DFT results

Calculations on the reaction Si-OH + HBr → Si-Br + H2O of one molecule with one Si-OH bond in amorphous SiO2 with one OH group to six Si (modelled as Si36O75H6) (at one 1.61 Å bond picked as typical, with the attacked Si bonded to 4 O, and the leaving O to 1 H and 1 Si at an angle of 121° to the bond, with the molecule beside it, before it reacts) with r2SCAN+rVV10 (remark: the glass is a bond-switching model) yield a distance of the departing oxygen atom from the attacked silicon atom of 1.60 angstrom, a d(Si–Br) between the attacked atom and the Br from the molecule of 4.06 angstrom, a distance between the Br of the molecule and the transferred H of 1.43 angstrom and a distance between the leaving O and the transferred H of 4.80 angstrom.
With r2SCAN+rVV10, we obtain for the reaction Si-O + NH3 → Si-NH2 + H-O of one molecule with one Si-O bond in ZrSiO4 with an amorphous structure (at one 1.64 Å bond picked as typical, with the attacked Si bonded to 4 O, and the leaving O to 1 Si and 2 Zr at angles of 113° and 132° to the bond, in the product) (remark: a learned potential made the glass; other bonds change too) a distance of the departing oxygen atom from the attacked silicon atom of 2.50 angstrom, a d(Si–N) between the attacked atom and the N from the molecule of 1.89 angstrom, a distance between the N of the molecule and the transferred H of 3.79 angstrom and a distance between the leaving O and the transferred H of 0.97 angstrom.
Calculations on the reaction Si-O + H2S → Si-SH + H-O of one molecule with one Si-O bond in carbon-doped oxide (SiCOH) with one CH3 for every three Si (amorphous Si30C10O55H30 model) (at one 1.6 Å bond picked as typical, with the attacked Si bonded to 4 O, and the leaving O to 2 Si at an angle of 145° to the bond, in the product) with r2SCAN+rVV10 (remark: the glass is a bond-switching model) yield a distance of the departing oxygen atom from the attacked silicon atom of 3.46 angstrom, a d(Si–S) between the attacked atom and the S from the molecule of 2.10 angstrom, a distance between the S of the molecule and the transferred H of 2.97 angstrom and a distance between the leaving O and the transferred H of 0.97 angstrom.